r2SCAN meta-GGA predicts that a P substitutional on O (P_O) in sinoite (disilicon dinitride oxide) (25% P-doped) has a net μ_spin per cell of 1 μ_B and a maximum spin magnetic moment on a single atom of 0.307 μ_B.
MS2 gives the Ga2AlAs3(010) surface in Imm2, #44 (film thickness 12.1 Å) (remark: doubtful: it includes the strain energy of another functional's geometry) a surface energy γ of 0.71 J m⁻².
DFT (PBEsol) gives ZnSnAsSb in R3m, #160 a lowest Γ-point phonon frequency excluding acoustic modes (imaginary reported as negative) of 38.29 1/cm.
DFT-LDA gives a W substitutional on Ti (W_Ti) in HfTiN2 in P4/mmm, #123 (sublattice concentration 1/8) a substitution energy E_sub of 3.46 eV.